Computed values

gaseous GeBr2, name: dibromogermylene
functional: G0W0@ωB97X-D3(BJ)//ωB97X-D3(BJ)
remark: not checked against measurements
binding energy of occupied level 8 (counted from the highest, with levels of like energy grouped): 23.9 eV
binding energy of occupied level 9 (counted from the highest, with levels of like energy grouped): 24.5 eV